Simulation summary

With r2SCAN, we obtain for SiO<sub>2</sub> (silicon dioxide) (P4<sub>1</sub>2<sub>1</sub>2) (tetragonal α-cristobalite, [110] tension, other five stress components relaxed) (remark: the structure may change to another form before the highest stress; past the first instability in r2SCAN) a minimum Si–O distance at maximum stress among atoms that are neighbors in the unstrained crystal of 1.75 angstrom and a longest Si-O distance at maximum stress among pairs that are neighbours in the undeformed lattice of 1.80 angstrom.
Calculations on gaseous Si(OMe)3(dmp) (name: (3-dimethylaminopropyl)trimethoxysilane) with ωB97X-D3(BJ) yield a smallest silicon–oxygen internuclear separation (central atom to ligand) of 1.640 angstrom, a longest Si(center)–O(ligand) distance of 1.662 angstrom, a Si–C distance (center to ligand) of 1.862 angstrom, a d(Si–N) of 2.895 angstrom, an angle between the Si–C and Si–N bonds of 74 degrees and a smallest angle subtended at silicon by its carbon and oxygen neighbours of 107 degrees.